| Crystal | Space group | System | expt. | Functional | Remark | Result |
|---|---|---|---|---|---|---|
| RuPtO4 | Cmmm | at 4 GPa | - | hybrid DFT (HSE06) | doubtful: the run may have ended in a false, metastable or unconverged electronic or spin state | electronic DOS in a window of about ±0.2 eV centered on the Fermi energy 0.216 states/eV per atom |
| Sn3Si6C | Imm2 | +3% biaxial strain in the (001) plane | - | DFT-PBEsol | - | volume per atom 22.2 Å3/atom |
| Ag2HgSnS2Se2 | Fmm2 | - | - | BEEF-vdW | without LO-TO splitting | highest optical phonon frequency at Γ 289 1/cm |
| tetragonal Li₂AuPSe₄ | #121 | - | - | hybrid DFT (HSE06) | - | electron effective mass 0.20 m_e |
| tetragonal BiAsO₄ | #88 | - | BiAsO4 (phase not stated): formation enthalpy = -795.21 kJ/mol, or -1.3736 eV/atom (298.15 K) | DFT (r2SCAN) | - | heat of formation -1.43 eV/atom |
| tetragonal Al₄ScSb₅ | #82 | - | - | DFT-PBEsol | - | crystal density 4.168 g/cm³; mean distance to the closest neighbouring atom 2.686 Å; length of lattice vector a 9.840 Å; unit cell dimension c 6.269 Å; average distance from Sb to its 4 nearest neighbors 2.703 Å |
| hexagonal InAuZr | #186 | - | - | hybrid DFT (HSE06) | without LO-TO splitting | highest optical phonon frequency at Γ 187 1/cm |
| RuGa2Al6 | P-62m | - | - | HISS | - | frequency of the lowest Γ-point optical mode (negative values denote imaginary frequencies) 98.69 1/cm |
| tetragonal Ga₄GeSb₂Te | #121 | - | - | HISS+SOC | - | theoretical bandgap energy 0.91 eV |
| Sc2ZnO4 | R3m | - | - | TM | - | heat of formation -2.89 eV/atom |
| tetragonal Ag₃AuTi₂ | #99 | - | - | DFT (r2SCAN) | - | volume per atom 16.9 Å3/atom |
| hexagonal ZnZr₅ | #189 | - | - | HISS | without LO-TO splitting | highest optical phonon frequency at Γ 217 1/cm |